compound; system; theory; remark; result
N on O's site in amorphous In-Zn oxide (In:Zn = 2:1); at an O site originally bonded to Zn at 1.90 Å, In at 2.05 Å, In at 2.08 Å; HSE; "a learned potential made the glass; not checked against measurements, and a related check on crystals missed; the RPA puts such levels lower in energy; one site in one model; includes a lasting rearrangement of the glass"; (1-/1+) level's depth below the conduction band minimum 0.37 eV
OH-terminated amorphous SiO2 (4.1 OH nm⁻²); "reaction O-H* + MoO2Cl2 → O-MoO2Cl* + HCl at a full inhibitor layer of 1,3-diisopropylimidazol-2-ylidene (bound by IiPr + H* → C9H17N2*; 0.7 per nm²), 1.45 nm² surface unit cell, gas-phase pressure of 10 Pa"; transition-state theory on HSE06-D3(BJ)//r²SCAN+rVV10; "not checked against measurements; from a constrained structure, not a true saddle; one patch of a glass that a learned potential made; the slab has a lower form; with estimated vibrations"; "kB T² d ln k/dT for the reaction from the adsorbed state at 400 °C 1.00 eV; log10 of the rate constant from the adsorbed state in s⁻¹ at 400 °C 5.8; decadic logarithm of the reaction probability per incident molecule at 400 °C -0.5"